Computed values

Crystal	Space group	System	Method	Remark	d$_{NN}$(Co–Te) at q = +2 [Å]	d$_{NN}$(Co–Te) at q = +1 [Å]	d$_{NN}$(Co–Te) at q = -1 [Å]
Mg$_{3}$CdTe$_{4}$	No. 215	Co interstitial defect (Co$_{\mathrm{i}}$), alloy with an ordered atomic arrangement	DD-RSH-CAM	this charge state isn't settled	2.74	2.73	2.68